With r2SCAN+rVV10, we obtain for cesium dithionate (P6$_3$mc, No. 186) a mass density of 3.68 g/cm^3, an energy above the lowest-energy combination of other phases of 21 meV atom⁻¹ and a cohesive energy of 4.31 eV/atom. In experiments on Cs2S2O6 (hexagonal), the density is 3.503 g/cm³ (293 K, X-ray density).